We ran DFT-PBEsol on amorphous Rh65N35 (melt-quenched) (remark: some light atoms bonded to each other; partly a metal with trapped N2 molecules; not fully relaxed; a learned potential made the glass) and found that its N–N distance of closest approach is 1.12 Å, its separation of the closest N–Rh pair is 1.84 Å and its Rh–Rh distance of closest approach is 2.51 Å.
When N lattice sites left vacant at random in tantalum(III) nitride (space group Fm-3m, #225) (12.0 per 100 lattice sites, or 24% of the N sites) is calculated with DFT-PBEsol (remark: the perfect host distorts too), the closest N···N contact is 2.79 Å, the minimum interatomic distance r_min for N-Ta pairs is 2.08 Å and the closest Ta···Ta contact is 2.80 Å.
We ran DFT-PBEsol on randomly placed N vacancies in HfN (space group Fm-3m) (2.9 per 100 lattice sites, or 6% of the N sites) and found that its closest N···N contact is 3.14 Å, its minimum interatomic distance r_min for N-Hf pairs is 2.19 Å and its closest Hf···Hf contact is 3.10 Å.
We ran DFT-PBEsol on amorphous W36Si54N10 (melt-quenched) (remark: a learned potential made the glass) and found that its N–N distance of closest approach is 2.45 Å, its separation of the closest N–W pair is 1.93 Å, its separation of the closest N–Si pair is 1.69 Å, its W–W distance of closest approach is 2.55 Å, its separation of the closest W–Si pair is 2.37 Å and its Si–Si distance of closest approach is 2.30 Å.
When randomly placed interstitial N atoms in Ta (space group Im-3m) (12.0 per 100 lattice sites) is calculated with DFT-PBEsol, the closest N···N contact is 2.78 Å, the minimum interatomic distance r_min for N-Ta pairs is 1.92 Å and the closest Ta···Ta contact is 2.54 Å.